According to r²SCAN, MgHg3S4 in R3m has a formation enthalpy of -0.55 eV per atom.